DFT results

Within DFT (r2SCAN), Rb3Ba7Ni5Ir5O30 in R3m is found to have a computed band gap of 0.35 eV.
Within r²SCAN+U, Ti₃SiO₈ in P2₁/m is found to have a shear modulus of 92 GPa and a Young's modulus of 232 GPa.
CuMgOF₂ in Cc was studied in DFT (r2SCAN), where its magnetic moment equals 0.00 μB per atom.
B₂SeS₂ in P2₁/c was studied in r²SCAN+rVV10, where its density equals 2.61 g/cm³, its energy above competing phases equals 22 meV/atom and its cohesive energy equals 4.66 eV/atom.